First-principles data

We ran DFT (r2SCAN) on CaHf2O5 [P21/c] and found that its density is 8.96 g/cm³, its energy above competing phases is 56 meV/atom and its cohesive energy is 7.28 eV/atom.
We ran DFT (r2SCAN) on La<sub>3</sub>Ni<sub>4</sub> [Cmcm, No. 63] and found that its density is 7.71 g/cm³, its energy above competing phases is 5 meV/atom, its cohesive energy is 4.61 eV/atom and its states at Fermi level is 0.70 per eV per atom.
When K<sub>4</sub>HgP<sub>2</sub> [R-3m, No. 166] is calculated with r²SCAN+rVV10, the density is 2.84 g/cm³, the energy above competing phases is -51 meV/atom and the cohesive energy is 2.13 eV/atom.
We ran r²SCAN+rVV10 on Cs<sub>8</sub>VAs<sub>14</sub>O<sub>3</sub>F [P1, No. 1] and found that its density is 4.13 g/cm³, its energy above competing phases is 54 meV/atom and its cohesive energy is 3.37 eV/atom.
We ran r²SCAN+rVV10 on AgGa<sub>4</sub>P<sub>3</sub>Se<sub>2</sub> [P-4m2, No. 115] and found that its density is 4.86 g/cm³, its energy above competing phases is 15 meV/atom and its cohesive energy is 3.63 eV/atom.
We ran r²SCAN+rVV10 on Y<sub>2</sub>NiSnSe<sub>6</sub> [P2<sub>1</sub>/c, No. 14] and found that its density is 6.12 g/cm³, its energy above competing phases is 53 meV/atom and its cohesive energy is 4.58 eV/atom.
We ran DFT (r2SCAN) on MnScN<sub>2</sub> [P-3m1, No. 164] and found that its density is 5.37 g/cm³, its energy above competing phases is 309 meV/atom and its cohesive energy is 5.28 eV/atom.
We ran DFT (r2SCAN) on KNaNpO3 [C2/m] and found that its density is 6.10 g/cm³, its energy above competing phases is -21 meV/atom and its cohesive energy is 5.12 eV/atom.
We ran DFT (r2SCAN) on CrGe<sub>4</sub> [P-3m1, No. 164] and found that its density is 5.45 g/cm³, its energy above competing phases is 39 meV/atom, its cohesive energy is 3.77 eV/atom and its states at Fermi level is 0.05 per eV per atom.
When La5Al11 [Imm2] is calculated with DFT (r2SCAN), the density is 4.02 g/cm³, the cohesive energy is 4.14 eV/atom and the states at Fermi level is 0.467 per eV per atom.
We ran DFT (r2SCAN) on MoMnGe [Pnma] and found that its density is 8.49 g/cm³, its energy above competing phases is 45 meV/atom, its cohesive energy is 4.38 eV/atom and its states at Fermi level is 0.40 per eV per atom.
When La<sub>3</sub>NbS<sub>5</sub> [Amm2, No. 38] is calculated with r²SCAN+rVV10, the density is 5.42 g/cm³, the energy above competing phases is 53 meV/atom, the cohesive energy is 6.08 eV/atom and the states at Fermi level is 0.21 per eV per atom.